pristine (10-10) surface of wurtzite ZnO, ordered monolayer of the carboxylic acid C19H38O2 (R-COOH → RCOO* + H*, R = octadecyl, H* on a surface anion), 3.98 × 10¹⁴ molecules/cm², 2 per cell by rev-vdW-DF2 (remark: this kind of calculation missed its lab check) -> monolayer thickness d between the uppermost atoms of the uncoated substrate and of the molecules, neglecting H 18.8 Å
clean (10-10) facet of AlN, ordered monolayer of the carboxylic acid C5H10O2 (R-COOH → RCOO* + H*, R = butyl, H* on a surface anion), 4.32 × 10¹⁴ molecules/cm², 2 per cell by rev-vdW-DF2 (remark: this kind of calculation missed its lab check) -> monolayer thickness d between the uppermost atoms of the uncoated substrate and of the molecules, neglecting H 7.0 Å